Computed values

Formula, Symmetry, System, Functional, Remark, Result
titanium(III) nitride, "Fm-3m, cubic", "self-supporting film (orientation (111), thickness 1.1 nm), 9 atomic layers, Ti-terminated on both sides, T = 300 K, transport along [1-21]", PBEsol on rescaled r2SCAN geometries, not checked against measurements, "ballistic conductance divided by width (Gb/W) 10.1 G₀/nm; ballistic electrical conductance divided by cross-section area 0.719 ×10¹⁵ S/m²; per-area ballistic conductance ratio (G/A)/(G/A)_bulk 0.555; bulk-normalized conductivity (CRTA, same τ as bulk) 0.208; majority-spin fraction of the ballistic conductance 46 %"
gas-phase dissociative ionization e⁻ + SiCl2(OMe2) → SiCl(OMe2) + Cl⁺ + 2 e⁻, -, -, B2GP-PLYP-D3(BJ)//ωB97X-D3(BJ), not checked against measurements, "Eth (thermochemical, 0 K) 17.27 eV"
2H-MoS2, P63/mmc, Sr on Mo's site, r2SCAN+rVV10 with HSE06 band edges, a lower state may be missing, zero-phonon line energy E_ZPL for capture of a hole by the defect with charge -2 0.94 eV; E_rel (h⁺ capture at q = -2) 0.06 eV; emission linewidth at 300 K for hole capture by the -2 charge state 0.13 eV
gas-phase ion-pair formation e⁻ + SiMe2(SiMe3) → SiMe(SiMe3)⁺ + CH3⁻ + e⁻, -, -, B2GP-PLYP-D3(BJ)//ωB97X-D3(BJ), not checked against measurements, "Eth (thermochemical, 0 K) 9.88 eV"
ordered Hf0.5Zr0.5O2, "Pc, monoclinic", "substitutional silicon on the hafnium site, polar orthorhombic phase, Hf and Zr in alternate (001) planes, charge -1, spin 1/2, about C1 symmetry, nucleus: O with 1 Si at 1.70 Å, 1 Hf at 2.11 Å and 1 Zr at 2.26 Å, 1.7 Å from the atom with the most spin", HSE06, -, ¹⁷O A-tensor eigenvalue of smallest magnitude -44.1 MHz; ¹⁷O A-tensor eigenvalue of intermediate magnitude -45.1 MHz; largest-magnitude principal value of the ¹⁷O hyperfine tensor -67.7 MHz; core spin-polarisation contribution to A_iso(¹⁷O) 5.10 MHz
glassy Si2N2O, -, "reaction Si-O + HF → Si-F + H-O of one molecule with one Si-O bond, r(Si–O) = 1.68 Å, θ(Si–O–Si) = 89°, one bond selected for low E_product, attacked Si CN = 3 (O) + 1 (N), leaving O CN = 2 (Si)", PBE0-D3(BJ) on r2SCAN+rVV10 geometries, a learned potential made the glass, calculated HOMO–LUMO gap at Γ of the initial molecule-free cell 4.96 eV
Pt2 cluster on Pt(111), -, most favorable stacked or standing-up configuration, r2SCAN+rVV10, the program warned about an electronic state, closest Pt···Pt contact within the cluster 2.30 Å; nearest-neighbour distance to surface Pt 2.53 Å; net Bader charge of the cluster -0.07 e; net spin magnetisation of the cluster by Hirshfeld partitioning 0.6 μ_B; energy to detach the cluster from the support with its shape held frozen (positive if bound) 3.98 eV
methylated a-SiO2 (SiOCH model) with 2.8 Si-CH3 and 1.4 OH per nm², -, "reaction O-H* + Ru(acac)2(CO)2 → O-Ru(acac)(CO)2* + Hacac (Ru(acac)2(CO)2 = bis(acetylacetonato)dicarbonylruthenium) at a full inhibitor layer of bis(dimethylamino)dimethylsilane (bound by SiMe2(NMe2)2 + H* → SiC4H12N* + C2H7N; 0.7 per nm²), 1.45 nm² surface unit cell, gas-phase pressure of 10 Pa", transition-state theory on r2SCAN+rVV10, "not checked against measurements; from a constrained structure, not a true saddle; one patch of a glass that a learned potential made; the slab may have a lower form; with estimated vibrations", "Ea(from adsorbed state, 250 °C) in the Arrhenius rate law 1.35 eV; log10 of the prefactor of the reaction from the adsorbed state in s⁻¹ at 250 °C 11.7; decadic logarithm of the rate coefficient in s⁻¹ for reaction out of the adsorbed state at 250 °C -1.4; log10(k_−1/s⁻¹) for the reverse step at 250 °C 10.4; decadic logarithm of the reaction probability per incident molecule at 250 °C -15.8"
elemental silicon, "Fd-3m, cubic", "ordered alloy with As substituting for 1 of 16 Si atoms, electrically neutral F-43m cell of Si15As, tensile test along [111], fully relaxed apart from the imposed strain", r2SCAN, -, min. Si-As distance at max. stress (neighbors defined at zero strain) 2.42 Å; length of the longest original Si–As bond at the stress maximum 3.05 Å; smallest silicon–silicon separation at maximum stress between atoms that were neighbours at zero strain 2.33 Å; longest Si–Si bond length at peak stress (bonds as defined in the unstrained crystal) 2.79 Å
clean copper (111) surface, -, "bis(cyclopentadienyl)ruthenium adsorbed on a full inhibitor layer of acetylacetone (enol) (bound by Hacac → C5H7O2* + ½ H2; 2.7 per nm²), less one molecule per cell,, 1.48 nm² surface unit cell, gas-phase pressure of 10 Pa", transition-state theory on optB88-vdW//r2SCAN+rVV10, not checked against measurements; with estimated vibrations, "log10 of the equilibrium fractional coverage of the molecular (non-dissociated) precursor state at 250 °C, ignoring its reactions -2.4"
"native cobalt oxide, modelled as wurtzite CoO(0001) with 5.7 bridging OH/nm²", -, "reaction O-H* + Hf(NMe2)4 → O-Hf(NMe2)3* + HNMe2 (Hf(NMe2)4 = tetrakis(dimethylamido)hafnium) at a full inhibitor layer of aniline (bound by aniline + OH* → C6H6N* + H2O; 3.6 per nm²), less one molecule per cell,, lateral cell area: 1.40 nm²", optB88-vdW//r2SCAN+rVV10, not checked against measurements; the reference layer relaxed to a lower form; this method nearly closes the oxide's gap, ΔETS (vs. separated reactants) -0.34 eV; reaction barrier from the adsorbed state 0.89 eV
polar orthorhombic zirconium(IV) oxide, -, argon interstitial, r2SCAN with HSE06 band edges, the carriers may be the host's own; a lower state may be missing; the guest may have taken a host atom's site, zero-phonon line for electron capture in charge state +2 3.40 eV; reorganization energy for electron capture by the q = +2 defect 2.87 eV
reaction Mo((CH3)3CN)2(C2H5)Cl* → Mo((CH3)3CN)2(C2H4)Cl* + H* on Mo(110), -, -, optB88-vdW//rev-vdW-DF2, this method puts whole depositions too far uphill; a bond is so stretched that an adsorbate may be little more than its pieces, "surface reaction energy ΔE, each adsorbate in its own cell -0.59 eV"
isolated Tc⁰–Hg⁰ atom pair, -, "lowest-energy state found, with respect to the isolated atoms", scalar-relativistic PBE0, not checked against measurements, interaction potential at an internuclear distance of 0.4 Å 7814.2 eV; interaction potential at an internuclear distance of 0.45 Å 5442.6 eV; interaction potential at an internuclear distance of 0.5 Å 3885.0 eV; interaction potential at an internuclear distance of 0.6 Å 2134.1 eV; interaction potential at an internuclear distance of 0.7 Å 1239.4 eV; interaction potential at an internuclear distance of 0.8 Å 731.5 eV
the reaction NiF* → Ni* + F* on Ni/Si-terminated NiSi(111), -, -, harmonic transition-state theory on rev-vdW-DF2, this method missed its lab check on barriers; a bond is so stretched that an adsorbate may be little more than its pieces; no saddle was found on the path, log10 k_fwd (s⁻¹) at 200 °C 13.0; log10 k_fwd (s⁻¹) at 300 °C 13.1; log10 k_fwd (s⁻¹) at 400 °C 13.1
glassy Al2SiO5, -, "reaction Si-O + HF → Si-F + H-O of one molecule with one Si-O bond, attack on Si with 4 O ligands, at one bond of length 1.58 Å selected for a low TS, leaving O attached to 1 Si and 1 Al at 142° relative to the bond", r2SCAN on r2SCAN+rVV10 geometries, "barely checked against measurements; a learned potential made the glass; other bonds change too; probably about 0.2 eV too low, to judge by coupled cluster on molecules; the search is unsure in glasses with a metal; the highest of 4 saddles; the H passes by way of another atom; the attacked bond doesn't fully break", transition state energy ETS (referenced to the free gas and pristine glass) 0.02 eV; activation energy Ea from the lowest-energy pre-reaction state at the bond 0.60 eV
zinc-blende GaP, F-43m, "vacancy of Ga, charge 0, spin 3/2, about Td symmetry, nucleus: Ga with 4 P at 2.36 to 2.37 Å, 5.98 Å from the atom with the most spin, mean of 12 alike", DD-PBE0 on HSE06 geometries, -, spin-up minus spin-down electron count in the atom's Voronoi cell 0.006 electrons
gas-phase dissociative ionization e⁻ + dmp → (CH3)2NCH2CHCH2 + H⁺ + 2 e⁻, -, parent molecule: 3-dimethylaminopropyl radical, CCSD(T)//ωB97X-D3(BJ), not checked against measurements, "Eth (thermochemical, 0 K) 14.97 eV"
an adlayer of tmm on Al/Ru-terminated RuAl(110), -, "1.01 nm² cell, tmm: trimethylenemethane", RPBE//rev-vdW-DF2, not checked against measurements, "adlayer formation energy per adsorbate at 1.0/nm², with gaseous CH4 and H2 as reference states 4.23 eV; adlayer formation energy per adsorbate at 2.0/nm², with gaseous CH4 and H2 as reference states 4.38 eV; adlayer formation energy per adsorbate at 3.0/nm², with gaseous CH4 and H2 as reference states 4.62 eV; adlayer formation energy per adsorbate at 3.9/nm², with gaseous CH4 and H2 as reference states 5.09 eV"
ZrN, Fm-3m, "dissolved Mo, rich limits set by the pure elements or spontaneous vacancies, ignoring other compounds", r2SCAN, this method missed its lab check, "Zr-rich equilibrium activation enthalpy of diffusion via V_Zr, with its most stable site as the zero of energy 6.00 eV; N-rich equilibrium activation enthalpy of diffusion via V_Zr, with its most stable site as the zero of energy 3.78 eV"
OH/NH-terminated β-Si3N4(0001) (6.0/6.0 per nm²) after swapping 2.0 OH per nm² for Cl, -, "reaction OH(surface) + HCl(g) → Cl(surface) + H2O(g), lateral cell area of 1.50 nm²", r2SCAN+rVV10, not checked against measurements; the starting surface has a lower form, "integral reaction energy at this coverage, averaged from zero coverage 0.26 eV; incremental reaction energy, averaged from 0.7 per nm² up to this coverage 0.23 eV"
gaseous tris(dimethylamino)(methyl)silane (SiMe(NMe2)3), -, "C atom (bonded to 3 H and N; one of 6 alike), single molecule in vacuum", r2SCAN ΔSCF on r2SCAN+rVV10 geometries, -, "C 1s binding energy (referenced to the vacuum level, calibrated to one measured line) 291.05 eV; C 1s binding energy shift relative to C bonded to 4 H in gas-phase CH4 0.21 eV; initial-state contribution to the C 1s core-level shift relative to C bonded to 4 H in gas-phase CH4 0.97 eV; final-state contribution to the C 1s core-level shift relative to C bonded to 4 H in gas-phase CH4 -0.76 eV"
"amorphous multicomponent oxide with In, Ga and Zn cations in a mole ratio of 4:2:3", -, "Zn atom (bonded to 3 O; to 4 O without the defect; 1.73 Å from the defect) at an O vacancy holding one H (charge -1; as H on metal; the missing O was bonded to 2 In and 2 Ga; nearest metals In at 1.5 Å, Zn at 1.7 Å, In at 2.3 Å, Ga at 2.8 Å and Ga at 3.7 Å)", LAK on r2SCAN geometries, "such values missed their lab check; a learned potential made the glass; metals trap two of the electrons, and in HSE06 such forms are almost never as stable as charge +1; the sign means little, as η is near 1", ⁶⁷Zn NMR quadrupolar coupling parameter C_Q 20.8 MHz
w-AlN:La with La at 16.7% of cation sites, -, "σ = 0, Al40La8N48 SQS (one configuration), homogeneous P reversal, wurtzite → h-BN-like → inverted wurtzite", r2SCAN+rVV10, -, volume per cation at the transition state 23.11 Å^3; c/a (TS) 1.305; calculated energy gap (at the transition state) 2.19 eV
interstitial O at the coincidence interface of B20 CoSi(001) with bcc Ta(110), -, "one solute atom per 1.15 nm², matched at 6:15 surface cells, rotated by 1°, Ta strained by 2.7% and -3.2%", r2SCAN, "not checked against measurements; an idealized interface, with no sites tried inside the Ta; may not be fully relaxed; the host has moments that may be an artifact; the interface was relaxed in a higher electronic state; the conductor would break within itself first", "fracture-surface segregation energy of an interstitial solute relative to bulk CoSi, solute on the CoSi side (negative if bound) -4.05 eV"
bixbyite dysprosium sesquioxide, -, "tantalum interstitial, μi = μi(pure element) for every species", HSE06, a lower state may be missing; an unsure finite-size correction; a hybrid suits this metal reservoir poorly; the guest's 4f shell is frozen; not checked against measurements, energy of defect formation with the Fermi level at the gap centre 2.64 eV; equilibrium charge state for a mid-gap Fermi level 5 e; E_form at the VBM (q = +5) -11.04 eV
isolated Mg⁰–Ga⁰ atom pair, -, lowest-energy electronic state found, scalar-relativistic r2SCAN, -, gap from the lowest to the next electron configuration found with the atoms 0.25 Å apart 0.91 eV; gap from the lowest to the next electron configuration found with the atoms 0.45 Å apart 0.08 eV; gap from the lowest to the next electron configuration found with the atoms 0.7 Å apart 0.26 eV; gap from the lowest to the next electron configuration found with the atoms 0.8 Å apart 0.40 eV; gap from the lowest to the next electron configuration found with the atoms 0.9 Å apart 0.74 eV; gap from the lowest to the next electron configuration found with the atoms 1 Å apart 0.98 eV
decomposition of surface-bound CCH2CHCCCH2CHC to surface-bound CCHCH2CCCHCHC and hydrogen adatom on Ir(111), -, -, RPBE//rev-vdW-DF2, -, Ea from the adsorbed reactant 0.92 eV
gas-phase dissociative electron attachment e⁻ + AcOEt → CH3CH2OCO⁻ + CH3, -, parent molecule: ethyl acetate, r2SCAN-D4//ωB97X-D3(BJ), not checked against measurements, "Eth (thermochemical, 0 K) 2.58 eV"
a-InGaZnO4 cooled at a rate of 3 × 10¹² K/s, -, "In atom (with a share of the trapped electrons; neighbours O at 2.14, 2.19, 2.26 and 2.43 Å; nearest metal Ga at 2.67 Å; 2.54 Å from the defect) at interstitial H (charge -1; as a hydroxyl; nearest metals Ga at 2.4 Å, In at 2.5 Å, Zn at 2.6 Å, In at 2.6 Å and Ga at 3.5 Å)", r2SCAN, "not checked against measurements; a learned potential made the glass; metals trap two of the electrons, and in HSE06 such forms are almost never as stable as charge +1; includes a lasting rearrangement of the glass; without the cell's charged background, about 0.2 eV higher per unit of positive charge; with the core hole its sign may differ", "initial-state ΔBE(In 1s) vs. the In mean in the defect-free film 0.38 eV; initial-state contribution to the In 1s binding energy shift, referenced to the same atom with no defect present 0.07 eV"
Si–C bond cleavage in the SiC or SiCO cluster model Si(OH)3-CH(SiH3)2 by F⁻ in aqueous solution, -, "extra explicit waters: 3, etchant: 1 M, mechanism: associative", LC-ωPBE-D3(BJ)/SMD//B3LYP-D4, this method missed its lab check, "ΔG‡(25 °C, largest rise from reactants or any earlier minimum) 126.4 kJ mol⁻¹; log10 of the pseudo-first-order Eyring rate constant per bond in s⁻¹ at 25 °C and 1 mol/L etchant -9.3"
gas-phase reaction Sn(iBu)4 → SnH(iBu)3 + Me2C=CH2, -, -, transition-state theory on ωB97M-V//PBE0-D3(BJ), not checked against measurements, "log10 of the first-order rate coefficient at the high-pressure limit, in s⁻¹, at 200 °C -19.5; log10 of the first-order rate coefficient at the high-pressure limit, in s⁻¹, at 300 °C -13.7; log10 of the first-order rate coefficient at the high-pressure limit, in s⁻¹, at 400 °C -9.6"